Relaxed structures from a DFT study of Ar on Ir's site at the 1/2⟨110⟩ 60° dislocation in Ir (Fm-3m)

They can include metastable forms and reference structures, such as a clean host or a free molecule. Learned potentials proposed many of the starting structures, and made any amorphous part.

The defect in the dipole's cell (ArIr629), relaxed in PBEsol with the first 420 atoms held:
630
Lattice="41.2196 0 -0.6772 1.2199 26.5685 0.7014 0 0 8.1259" pbc="T T T"
Ir 34.02 0.874 -0.262
Ir 29.19 1.041 -0.292
Ir 24.336 1.26 -0.314
Ir 38.848 0.854 -0.192
Ir 35.643 3.057 -0.193
Ir 30.854 3.17 -0.224
Ir 26.027 3.374 -0.24
Ir 32.51 5.323 -0.163
Ir 27.737 5.492 -0.171
Ir 22.82 5.698 -0.175
Ir 40.429 3.069 -0.131
Ir 37.247 5.254 -0.142
Ir 24.94 7.872 -0.109
Ir 20.484 8.04 -0.073
Ir 26.536 10.019 -0.053
Ir 16.011 7.983 0.024
Ir 21.998 10.23 -0.01
Ir 23.564 12.403 0.025
Ir 17.475 10.246 0.074
Ir 19.005 12.484 0.07
Ir 25.146 14.57 0.064
Ir 15.953 14.682 0.139
Ir 20.551 14.695 0.09
Ir 22.118 16.889 0.12
Ir 12.946 10.178 0.213
Ir 14.444 12.432 0.158
Ir 11.351 14.57 0.23
Ir 23.715 19.074 0.159
Ir 25.382 21.24 0.206
Ir 11.497 7.925 0.259
Ir 9.859 12.287 0.304
Ir 27.056 23.379 0.269
Ir 28.732 25.497 0.338
Ir 23.893 25.694 0.313
Ir 8.376 9.992 0.387
Ir 5.27 12.09 0.448
Ir 6.76 14.384 0.36
Ir 2.274 7.549 0.544
Ir 6.922 7.704 0.468
Ir 3.773 9.811 0.503
Ir 2.463 0.949 0.604
Ir 3.997 3.19 0.607
Ir 0.762 5.301 0.563
Ir 5.506 5.436 0.586
Ir 7.292 1.122 0.678
Ir 8.803 3.365 0.669
Ir 10.305 5.602 0.677
Ir 12.145 1.304 0.775
Ir 17.028 1.386 0.948
Ir 13.699 3.519 0.879
Ir 21.9 1.357 1.022
Ir 18.641 3.585 1.041
Ir 36.431 0.846 1.119
Ir 31.609 0.943 1.074
Ir 26.766 1.15 1.052
Ir 33.252 3.097 1.143
Ir 28.447 3.265 1.122
Ir 23.597 3.489 1.104
Ir 15.245 5.711 1.092
Ir 38.034 3.048 1.187
Ir 34.88 5.274 1.2
Ir 39.614 5.263 1.228
Ir 30.131 5.398 1.186
Ir 25.317 5.599 1.183
Ir 20.22 5.746 1.175
Ir 27.206 7.746 1.238
Ir 18.258 8.008 1.315
Ir 22.705 7.995 1.259
Ir 24.265 10.141 1.319
Ir 2.131 25.277 1.271
Ir 19.733 10.259 1.379
Ir 21.284 12.469 1.398
Ir 22.851 14.649 1.43
Ir 5.482 23.209 1.39
Ir 6.988 25.452 1.382
Ir 13.752 7.978 1.495
Ir 15.216 10.219 1.49
Ir 16.726 12.467 1.462
Ir 13.652 14.636 1.533
Ir 18.251 14.704 1.465
Ir 24.428 16.827 1.468
Ir 15.171 16.891 1.512
Ir 19.802 16.921 1.481
Ir 12.038 19.034 1.535
Ir 16.707 19.131 1.51
Ir 21.382 19.122 1.511
Ir 8.789 21.141 1.481
Ir 13.537 21.285 1.504
Ir 18.272 21.353 1.531
Ir 10.291 23.387 1.456
Ir 15.081 23.522 1.514
Ir 11.82 25.629 1.454
Ir 12.154 12.372 1.579
Ir 9.054 14.484 1.645
Ir 10.546 16.768 1.584
Ir 7.398 18.868 1.626
Ir 23.007 21.306 1.554
Ir 24.653 23.467 1.613
Ir 19.867 23.557 1.579
Ir 16.652 25.742 1.564
Ir 21.483 25.749 1.647
Ir 9.222 7.81 1.74
Ir 10.664 10.097 1.656
Ir 7.565 12.187 1.735
Ir 5.95 16.577 1.71
Ir 26.309 25.604 1.682
Ir 6.079 9.893 1.807
Ir 0.049 0.886 1.904
Ir 1.602 3.119 1.934
Ir 3.131 5.362 1.928
Ir 4.603 7.618 1.871
Ir 4.875 1.031 1.997
Ir 6.399 3.274 1.99
Ir 7.892 5.521 1.958
Ir 9.719 1.218 2.072
Ir 11.224 3.461 2.081
Ir 14.583 1.353 2.225
Ir 19.468 1.397 2.347
Ir 16.165 3.555 2.34
Ir 12.782 5.647 2.277
Ir 34.02 0.874 2.447
Ir 29.19 1.041 2.416
Ir 24.336 1.26 2.395
Ir 21.138 3.581 2.435
Ir 38.848 0.854 2.517
Ir 35.643 3.057 2.515
Ir 30.854 3.17 2.485
Ir 26.027 3.374 2.469
Ir 32.51 5.323 2.546
Ir 27.737 5.492 2.538
Ir 17.706 5.741 2.507
Ir 22.82 5.698 2.534
Ir 40.429 3.069 2.577
Ir 37.247 5.254 2.567
Ir 24.94 7.872 2.6
Ir 20.484 8.04 2.636
Ir 16.011 7.983 2.732
Ir 26.536 10.019 2.656
Ir 21.998 10.23 2.698
Ir 23.564 12.403 2.733
Ir 4.559 25.355 2.693
Ir 17.475 10.246 2.783
Ir 19.005 12.484 2.778
Ir 25.146 14.57 2.772
Ir 15.953 14.682 2.848
Ir 20.551 14.695 2.799
Ir 17.486 16.921 2.847
Ir 22.118 16.889 2.828
Ir 6.395 21.055 2.807
Ir 11.166 21.22 2.848
Ir 7.888 23.301 2.78
Ir 12.688 23.464 2.837
Ir 9.407 25.544 2.772
Ir 12.946 10.178 2.922
Ir 14.444 12.432 2.867
Ir 11.351 14.57 2.938
Ir 12.857 16.839 2.896
Ir 9.711 18.96 2.923
Ir 14.371 19.093 2.871
Ir 19.045 19.142 2.863
Ir 23.715 19.074 2.867
Ir 25.382 21.24 2.915
Ir 15.905 21.333 2.87
Ir 20.639 21.343 2.898
Ir 17.475 23.554 2.904
Ir 14.233 25.7 2.857
Ir 11.497 7.925 2.968
Ir 9.859 12.287 3.013
Ir 8.244 16.68 2.993
Ir 27.056 23.379 2.977
Ir 22.258 23.529 2.953
Ir 28.732 25.497 3.046
Ir 23.893 25.694 3.022
Ir 19.07 25.762 2.969
Ir 8.376 9.992 3.096
Ir 6.76 14.384 3.069
Ir 6.922 7.704 3.177
Ir 3.773 9.811 3.212
Ir 5.27 12.09 3.156
Ir 2.463 0.949 3.312
Ir 3.997 3.19 3.316
Ir 0.762 5.301 3.272
Ir 5.506 5.436 3.295
Ir 2.274 7.549 3.253
Ir 7.292 1.122 3.386
Ir 8.803 3.365 3.377
Ir 10.305 5.602 3.386
Ir 12.145 1.304 3.484
Ir 13.699 3.519 3.587
Ir 17.028 1.386 3.657
Ir 21.9 1.357 3.731
Ir 18.641 3.585 3.749
Ir 36.431 0.846 3.828
Ir 31.609 0.943 3.783
Ir 26.766 1.15 3.761
Ir 28.447 3.265 3.831
Ir 23.597 3.489 3.813
Ir 15.245 5.711 3.801
Ir 38.034 3.048 3.895
Ir 33.252 3.097 3.852
Ir 34.88 5.274 3.908
Ir 39.614 5.263 3.937
Ir 30.131 5.398 3.894
Ir 25.317 5.599 3.892
Ir 20.22 5.746 3.883
Ir 27.206 7.746 3.947
Ir 18.258 8.008 4.023
Ir 22.705 7.995 3.968
Ir 24.265 10.141 4.028
Ir 2.131 25.277 3.98
Ir 19.733 10.259 4.088
Ir 21.284 12.469 4.106
Ir 22.851 14.649 4.139
Ir 5.482 23.209 4.098
Ir 6.988 25.452 4.091
Ir 13.752 7.978 4.203
Ir 15.216 10.219 4.199
Ir 16.726 12.467 4.17
Ir 13.652 14.636 4.241
Ir 18.251 14.704 4.174
Ir 24.428 16.827 4.177
Ir 15.171 16.891 4.221
Ir 19.802 16.921 4.19
Ir 12.038 19.034 4.244
Ir 16.707 19.132 4.218
Ir 21.382 19.122 4.219
Ir 8.789 21.141 4.19
Ir 13.537 21.285 4.213
Ir 18.272 21.353 4.239
Ir 10.291 23.387 4.164
Ir 15.081 23.522 4.222
Ir 11.82 25.629 4.163
Ir 12.154 12.372 4.288
Ir 10.546 16.768 4.292
Ir 7.398 18.868 4.335
Ir 23.007 21.306 4.263
Ir 24.653 23.467 4.322
Ir 19.867 23.557 4.287
Ir 16.652 25.742 4.273
Ir 9.222 7.81 4.449
Ir 10.664 10.097 4.365
Ir 7.565 12.187 4.444
Ir 9.054 14.484 4.353
Ir 5.95 16.577 4.419
Ir 26.309 25.604 4.39
Ir 21.483 25.749 4.355
Ir 6.079 9.893 4.516
Ir 0.049 0.886 4.613
Ir 1.602 3.119 4.642
Ir 3.131 5.362 4.637
Ir 4.603 7.618 4.579
Ir 4.875 1.031 4.705
Ir 6.399 3.274 4.699
Ir 7.892 5.521 4.667
Ir 9.719 1.218 4.78
Ir 11.224 3.461 4.79
Ir 14.583 1.353 4.933
Ir 16.165 3.555 5.048
Ir 12.782 5.647 4.985
Ir 29.19 1.041 5.125
Ir 24.336 1.26 5.103
Ir 19.468 1.397 5.056
Ir 21.138 3.581 5.144
Ir 34.02 0.874 5.156
Ir 38.848 0.854 5.226
Ir 35.643 3.057 5.224
Ir 30.854 3.17 5.194
Ir 26.027 3.374 5.178
Ir 27.737 5.492 5.246
Ir 17.706 5.741 5.216
Ir 22.82 5.698 5.243
Ir 40.429 3.069 5.286
Ir 32.51 5.323 5.254
Ir 37.247 5.254 5.275
Ir 24.94 7.872 5.308
Ir 20.484 8.04 5.344
Ir 16.011 7.983 5.441
Ir 26.536 10.019 5.365
Ir 21.998 10.23 5.407
Ir 23.564 12.403 5.442
Ir 4.559 25.355 5.402
Ir 17.475 10.246 5.492
Ir 19.005 12.484 5.487
Ir 25.146 14.57 5.481
Ir 20.551 14.695 5.508
Ir 22.118 16.889 5.537
Ir 6.395 21.055 5.516
Ir 7.888 23.301 5.489
Ir 12.688 23.464 5.546
Ir 9.407 25.544 5.481
Ir 12.946 10.178 5.63
Ir 14.444 12.432 5.576
Ir 11.351 14.57 5.647
Ir 15.953 14.682 5.556
Ir 12.857 16.839 5.605
Ir 17.486 16.921 5.556
Ir 9.711 18.96 5.631
Ir 14.371 19.093 5.58
Ir 19.045 19.142 5.572
Ir 23.715 19.074 5.576
Ir 11.166 21.22 5.557
Ir 25.382 21.24 5.623
Ir 15.905 21.333 5.579
Ir 20.639 21.343 5.607
Ir 17.475 23.554 5.613
Ir 14.233 25.7 5.565
Ir 11.497 7.925 5.676
Ir 9.859 12.287 5.722
Ir 8.244 16.68 5.702
Ir 27.056 23.379 5.686
Ir 22.258 23.529 5.662
Ir 23.893 25.694 5.73
Ir 19.07 25.762 5.678
Ir 8.376 9.992 5.804
Ir 6.76 14.384 5.778
Ir 28.732 25.497 5.755
Ir 6.922 7.704 5.885
Ir 3.773 9.811 5.921
Ir 5.27 12.09 5.865
Ir 2.463 0.949 6.021
Ir 3.997 3.19 6.024
Ir 0.762 5.301 5.981
Ir 5.506 5.436 6.003
Ir 2.274 7.549 5.961
Ir 7.292 1.122 6.095
Ir 8.803 3.365 6.086
Ir 10.305 5.602 6.094
Ir 12.145 1.304 6.192
Ir 13.699 3.519 6.296
Ir 17.028 1.386 6.366
Ir 21.9 1.357 6.439
Ir 36.431 0.846 6.537
Ir 31.609 0.943 6.492
Ir 26.766 1.15 6.47
Ir 28.447 3.265 6.539
Ir 23.597 3.489 6.521
Ir 18.641 3.585 6.458
Ir 15.245 5.711 6.509
Ir 38.034 3.048 6.604
Ir 33.252 3.097 6.561
Ir 34.88 5.274 6.617
Ir 39.614 5.263 6.645
Ir 30.131 5.398 6.603
Ir 25.317 5.599 6.6
Ir 20.22 5.746 6.592
Ir 27.206 7.746 6.655
Ir 18.258 8.008 6.732
Ir 22.705 7.995 6.677
Ir 24.265 10.141 6.737
Ir 2.131 25.277 6.689
Ir 19.733 10.259 6.796
Ir 21.284 12.469 6.815
Ir 22.851 14.649 6.848
Ir 5.482 23.209 6.807
Ir 6.988 25.452 6.799
Ir 13.752 7.978 6.912
Ir 15.216 10.219 6.908
Ir 16.726 12.467 6.879
Ir 18.251 14.704 6.882
Ir 24.428 16.827 6.886
Ir 15.171 16.891 6.929
Ir 19.802 16.921 6.899
Ir 16.707 19.132 6.927
Ir 21.382 19.122 6.928
Ir 8.789 21.141 6.899
Ir 13.537 21.285 6.922
Ir 18.272 21.353 6.948
Ir 10.291 23.387 6.873
Ir 15.081 23.522 6.931
Ir 11.82 25.629 6.871
Ir 12.154 12.372 6.997
Ir 13.652 14.636 6.95
Ir 10.546 16.768 7.001
Ir 7.398 18.868 7.043
Ir 12.038 19.034 6.952
Ir 23.007 21.306 6.971
Ir 24.653 23.467 7.03
Ir 19.867 23.557 6.996
Ir 16.652 25.742 6.982
Ir 10.664 10.097 7.074
Ir 9.054 14.484 7.062
Ir 5.95 16.577 7.128
Ir 26.309 25.604 7.099
Ir 21.483 25.749 7.064
Ir 9.222 7.81 7.158
Ir 6.079 9.893 7.224
Ir 7.565 12.187 7.153
Ir 0.049 0.886 7.322
Ir 3.131 5.362 7.346
Ir 4.603 7.618 7.288
Ir 4.875 1.031 7.414
Ir 1.602 3.119 7.351
Ir 6.399 3.274 7.407
Ir 7.892 5.521 7.376
Ir 9.719 1.218 7.489
Ir 11.224 3.461 7.498
Ir 14.583 1.353 7.642
Ir 12.782 5.647 7.694
Ir 19.468 1.397 7.765
Ir 16.165 3.555 7.757
Ir 21.138 3.581 7.852
Ir 17.706 5.741 7.925
Ir 4.559 25.355 8.11
Ir 6.395 21.055 8.225
Ir 7.888 23.301 8.198
Ir 9.407 25.544 8.19
Ir 12.857 16.839 8.313
Ir 17.486 16.921 8.265
Ir 9.711 18.96 8.34
Ir 14.371 19.093 8.289
Ir 19.045 19.142 8.28
Ir 11.166 21.22 8.266
Ir 15.905 21.333 8.287
Ir 20.639 21.343 8.316
Ir 12.688 23.464 8.254
Ir 17.475 23.554 8.321
Ir 14.233 25.7 8.274
Ir 8.244 16.68 8.411
Ir 22.258 23.529 8.371
Ir 19.07 25.762 8.387
Ir 34.147 7.495 -0.12
Ir 38.823 7.466 -0.117
Ir 29.5 7.638 -0.12
Ir 35.733 9.686 -0.088
Ir 40.367 9.7 -0.114
Ir 31.115 9.812 -0.074
Ir 37.293 11.889 -0.07
Ir 38.8 14.152 -0.057
Ir 40.338 16.381 -0.082
Ir 41.804 18.627 -0.058
Ir 32.686 11.963 -0.036
Ir 28.116 12.179 -0.007
Ir 34.247 14.091 -0.007
Ir 29.706 14.347 0.036
Ar 35.836 16.375 0.028
Ir 31.284 16.503 0.085
Ir 26.727 16.74 0.109
Ir 32.871 18.617 0.139
Ir 37.296 18.737 0.119
Ir 28.338 18.902 0.161
Ir 35.259 20.895 0.226
Ir 30.179 21.048 0.214
Ir 40.247 20.887 0.27
Ir 36.847 23.037 0.344
Ir 31.898 23.156 0.29
Ir 3.662 16.477 0.444
Ir 38.471 25.221 0.429
Ir 33.592 25.285 0.367
Ir 0.671 11.951 0.549
Ir 2.17 14.21 0.512
Ir 41.784 23.077 0.467
Ir 36.484 7.465 1.237
Ir 41.16 7.494 1.233
Ir 31.816 7.555 1.233
Ir 41.101 14.157 1.245
Ir 33.419 9.726 1.275
Ir 38.053 9.671 1.255
Ir 28.818 9.902 1.288
Ir 34.988 11.906 1.309
Ir 39.591 11.912 1.256
Ir 30.398 12.07 1.333
Ir 36.548 14.063 1.343
Ir 38.09 16.373 1.34
Ir 3.972 20.985 1.346
Ir 25.84 12.299 1.363
Ir 31.985 14.234 1.371
Ir 27.429 14.464 1.406
Ir 39.551 18.621 1.393
Ir 33.52 16.415 1.456
Ir 29.008 16.629 1.454
Ir 35.054 18.669 1.542
Ir 30.616 18.785 1.509
Ir 26.035 19.001 1.515
Ir 32.643 20.933 1.572
Ir 37.782 20.889 1.619
Ir 27.769 21.152 1.567
Ir 29.472 23.273 1.633
Ir 34.334 23.062 1.662
Ir 39.329 23.051 1.745
Ir 36.028 25.223 1.747
Ir 31.159 25.386 1.705
Ir 4.466 14.287 1.792
Ir 40.915 25.246 1.848
Ir 1.462 9.746 1.893
Ir 2.972 12.011 1.858
Ir 1.388 16.411 1.882
Ir 2.838 18.654 1.852
Ir 1.477 20.937 2.423
Ir 34.147 7.496 2.589
Ir 38.824 7.463 2.593
Ir 29.501 7.64 2.589
Ir 35.733 9.68 2.621
Ir 40.368 9.698 2.593
Ir 31.112 9.807 2.636
Ir 37.295 11.884 2.638
Ir 38.822 14.133 2.645
Ir 40.336 16.377 2.614
Ir 32.691 11.979 2.675
Ir 28.116 12.18 2.701
Ir 34.271 14.164 2.689
Ir 29.706 14.345 2.744
Ir 41.803 18.631 2.652
Ir 3.047 23.114 2.668
Ir 35.809 16.374 2.782
Ir 31.276 16.508 2.796
Ir 26.725 16.741 2.818
Ir 37.308 18.564 2.776
Ir 32.839 18.644 2.871
Ir 28.338 18.901 2.868
Ir 35.242 20.918 2.949
Ir 30.181 21.047 2.923
Ir 40.24 20.884 2.982
Ir 31.899 23.158 2.999
Ir 5.106 18.754 3.079
Ir 36.849 23.032 3.057
Ir 38.468 25.22 3.138
Ir 33.592 25.288 3.074
Ir 2.171 14.211 3.219
Ir 3.665 16.476 3.151
Ir 41.781 23.074 3.176
Ir 0.671 11.95 3.257
Ir 36.486 7.464 3.945
Ir 41.159 7.497 3.942
Ir 31.817 7.556 3.942
Ir 33.419 9.733 3.982
Ir 38.049 9.689 3.963
Ir 28.817 9.904 3.997
Ir 34.99 11.919 4.012
Ir 39.595 11.912 3.965
Ir 30.4 12.072 4.041
Ir 36.544 14.123 4.029
Ir 41.107 14.153 3.954
Ir 38.089 16.355 4.036
Ir 25.84 12.299 4.071
Ir 31.986 14.232 4.081
Ir 27.429 14.468 4.115
Ir 33.55 16.404 4.131
Ir 39.543 18.626 4.11
Ir 3.975 20.983 4.055
Ir 29.026 16.627 4.163
Ir 35.08 18.61 4.202
Ir 30.604 18.786 4.225
Ir 26.037 19 4.223
Ir 32.665 20.946 4.281
Ir 37.769 20.856 4.301
Ir 27.772 21.152 4.275
Ir 29.472 23.273 4.342
Ir 34.35 23.067 4.371
Ir 31.16 25.385 4.413
Ir 4.464 14.287 4.501
Ir 39.32 23.045 4.453
Ir 36.028 25.229 4.455
Ir 1.462 9.746 4.601
Ir 2.972 12.011 4.566
Ir 1.367 16.41 4.59
Ir 2.837 18.649 4.558
Ir 40.909 25.242 4.556
Ir 1.481 20.935 5.13
Ir 34.147 7.496 5.297
Ir 38.823 7.464 5.299
Ir 29.501 7.64 5.297
Ir 35.733 9.682 5.328
Ir 40.367 9.7 5.303
Ir 31.112 9.807 5.342
Ir 37.298 11.877 5.338
Ir 38.829 14.122 5.348
Ir 40.349 16.372 5.33
Ir 32.692 11.977 5.381
Ir 28.116 12.18 5.41
Ir 34.27 14.165 5.434
Ir 35.831 16.346 5.393
Ir 41.8 18.628 5.362
Ir 3.049 23.113 5.376
Ir 29.705 14.345 5.454
Ir 31.283 16.506 5.51
Ir 26.725 16.74 5.526
Ir 37.302 18.564 5.539
Ir 32.851 18.643 5.563
Ir 28.335 18.901 5.58
Ir 30.179 21.048 5.631
Ir 35.214 20.91 5.654
Ir 40.242 20.882 5.691
Ir 31.898 23.159 5.707
Ir 5.104 18.754 5.787
Ir 36.83 23.029 5.757
Ir 38.463 25.217 5.846
Ir 33.593 25.286 5.786
Ir 2.171 14.211 5.929
Ir 3.663 16.475 5.859
Ir 41.786 23.074 5.883
Ir 0.671 11.951 5.966
Ir 36.484 7.464 6.653
Ir 41.16 7.495 6.651
Ir 31.815 7.554 6.651
Ir 33.419 9.726 6.689
Ir 38.052 9.672 6.674
Ir 28.818 9.902 6.707
Ir 34.99 11.907 6.717
Ir 39.592 11.91 6.678
Ir 30.397 12.071 6.749
Ir 36.559 14.051 6.7
Ir 41.102 14.157 6.668
Ir 38.12 16.34 6.698
Ir 25.84 12.299 6.779
Ir 31.983 14.231 6.79
Ir 27.429 14.464 6.823
Ir 33.534 16.395 6.82
Ir 39.542 18.616 6.823
Ir 3.976 20.984 6.765
Ir 29.008 16.63 6.872
Ir 35.085 18.65 6.886
Ir 30.615 18.787 6.931
Ir 26.034 19.001 6.932
Ir 32.638 20.934 6.993
Ir 37.795 20.903 6.982
Ir 27.77 21.152 6.984
Ir 34.335 23.061 7.086
Ir 29.472 23.274 7.05
Ir 31.159 25.386 7.122
Ir 4.465 14.287 7.21
Ir 39.335 23.055 7.164
Ir 36.026 25.223 7.164
Ir 1.462 9.747 7.31
Ir 2.972 12.011 7.275
Ir 1.388 16.41 7.298
Ir 2.838 18.653 7.265
Ir 40.914 25.247 7.263
Ir 1.484 20.936 7.841
Ir 3.049 23.115 8.085
Ir 5.105 18.755 8.496
